With RPBE on rescaled rev-vdW-DF2 geometries, we obtain for Zn in place of one Ru atom 0.3 Å below the Ru(10-11) surface (remark: the same calculation in rev-vdW-DF2 missed its lab check on pure metals) a substitution energy E_sub (Zn on the Ru site, elemental solid reference states) of -0.65 eV and an energy of the impurity at this site relative to the same kind of site 4.4 Å deep (negative means more stable here) of -1.12 eV.

Calculations on decomposition of adsorbed Hf(HF)NF₃ to adsorbed HfNF₃ and adsorbed HF on Hf/N-terminated HfN(100) with rev-vdW-DF2 (remark: freeing the products takes more than this barrier; a reactant or product has no intact minimum) yield a stretched Hf-F bond length in the TS geometry (bond breaking) of 3.72 Å, a ν_imag of the transition state (magnitude, slab frozen) of 43 1/cm, a total net Bader charge of the adsorbed species in the TS geometry of -1.51 e and a zero-point vibrational energy correction to the forward reaction barrier of 0.00 eV.

With RPBE ΔSCF on r2SCAN+rVV10 geometries, we obtain for an N atom (in C2H5N; bonded to 2 C, and to Al and Ru of the surface) of reacted Ta(NMe2)5 (split into C8H24N4Ta (on Al and Ru), C2H5N (on Al and Ru) and H (on Ru)) on clean (110)-oriented RuAl surface (adsorbed at an areal density of 1.00/nm²) (remark: not checked against measurements; other products may be lower) a core-level N 1s binding-energy shift (relative to N bonded to 2 C and Ta in gaseous Ta(NMe2)5, a mean over 5 such atoms, after adding the adsorbate-free surface's work function) of 0.61 eV.

Calculations on the Ni(Al) defect in wurtzite AlN in #186 (charge -2, spin 1/2, about Cs symmetry, nucleus: Ni with 4 N at 2.06 to 2.18 Å, part of the defect and with the most spin) with PBEsol on HSE06 geometries yield a spin density integrated over the atom's Voronoi cell of 0.880 electrons.

With r2SCAN+rVV10, we obtain for anatase TiO2 with 1 Er for Ti and 1 F for O in 16 formula units (lowest arrangement found, stress-free, space group Pm) (remark: not checked against measurements) a mean titanium–ligand distance of 1.942 Å, an effective coordination number of Ti of 5.8, a mean erbium–ligand distance of 2.172 Å and an effective coordination number of Er of 5.8.

With optB86b-vdW on r2SCAN geometries, we obtain for rhenium diffusion by exchange with a vacancy in TaN in #189 (substitutional on the Ta site, paired with V_Ta) (remark: not checked against measurements; activation energies built on it missed their lab check) a migration energy along [001] of 3.89 eV, an upper bound on the migration barrier within the (001) plane of 5.34 eV, an upper limit on the migration energy for diffusion in all three dimensions of 5.78 eV and a highest saddle-point energy for solute jumps, relative to the most stable solute–vacancy pair of 3.07 eV.

Calculations on gaseous SnF4(C2H4) (name: (ethylene)tetrafluorotin) with G0W0@ωB97X-D3(BJ)//ωB97X-D3(BJ) (remark: not checked against measurements) yield an IE of occupied level 8, numbered from the top with degenerate levels merged of 17.9 eV, an IE of occupied level 9, numbered from the top with degenerate levels merged of 19.0 eV, an IE of occupied level 10, numbered from the top with degenerate levels merged of 21.1 eV, an IE of occupied level 11, numbered from the top with degenerate levels merged of 26.2 eV, an IE of occupied level 12, numbered from the top with degenerate levels merged of 36.1 eV and an IE of occupied level 13, numbered from the top with degenerate levels merged of 36.7 eV.

Calculations on an O atom (bonded to 4 Ga; to 3 Ga without the defect; 2.71 Å from the defect) at interstitial H (charge -1; as H on metal; nearest metals Ga at 1.5 Å, Ga at 2.6 Å, Ga at 2.6 Å, In at 2.9 Å and Zn at 3.2 Å) in amorphous mixed oxide of indium, gallium and zinc in the atomic proportions 1:4:1 with LAK on r2SCAN geometries (remark: such values missed their lab check; a learned potential made the glass; usually not the lowest form at this charge; includes a lasting rearrangement of the glass) yield a NQCC C_Q for ¹⁷O of 1.95 MHz.

Calculations on the reaction Mo((CH3)3CN)2(N(CH3)2)2* + H* → Mo((CH3)3CN)2(N(CH3)2)* + HN(CH3)2* on Si-terminated tetragonal MoSi2(112) precovered with 4.8 H per nm² (slab area 1.65 × 10⁻¹⁴ cm² per cell) with optB88-vdW//rev-vdW-DF2 (remark: the same calculation in rev-vdW-DF2 missed its lab check on clean surfaces' barriers; the surface itself rearranges; the clean surface's cell may differ in width) yield a ΔEa,app (covered − clean), with gas-phase reference states of -0.05 eV.

With RPBE//rev-vdW-DF2, we obtain for the reaction AlH2Br* → AlH2* + Br* on W(110) (remark: this method puts whole depositions too far uphill) a reaction energy E_rxn, non-interacting separate adsorbates of 0.12 eV.

With PBEsol on HSE06 geometries, we obtain for a nearest-neighbor P(Si)–Ti(Si) pair in β-Si₃N₄ (charge 0, spin 1/2, about C1 symmetry, nucleus: Ti with 4 N at 1.91 to 1.98 Å, part of the defect and with the most spin) (remark: transition-metal guests' couplings missed their lab check; the orbital term is left out, and may be large) a dipolar hyperfine constant T for ⁴⁷Ti (A∥ = a_iso + 2T) of -12.1 MHz.

Calculations on the transition state for the insertion reaction SiHCl₃ + SiHCl → SiH₂ClSiCl₃ in the gas phase (reaction path with spin multiplicity 1) with ωB97X-D3(BJ) yield a distance between the Si and H atoms of the bond being broken of 1.64 Å, a Mayer bond index of the breaking Si···H bond of 0.50, a forming Si–Si bond length of 2.38 Å, a MBO(Si–Si) for the bond being formed of 0.76, a distance between the Si and H atoms of the bond being made of 1.78 Å and a Mayer bond order between the bond-forming Si and H atoms of 0.43.